We ran PW91 on SnRuPb2O6 [I4/m, #87] and found that its calculated band gap is 0.00 eV.
We ran PBEsol on LaScO3 [P3m1] (remark: without LO-TO splitting) and found that its top zone-centre optical mode is 577 cm⁻¹.
We ran PET-MAD-S 1.6 (machine-learned potential) on InBAl4N6 [P3m1, #156] (remark: without LO-TO splitting) and found that its top zone-centre optical mode is 1150 cm⁻¹.
When NiAuSn8 [C222] is calculated with LDA, the formation energy is -0.14 eV atom⁻¹.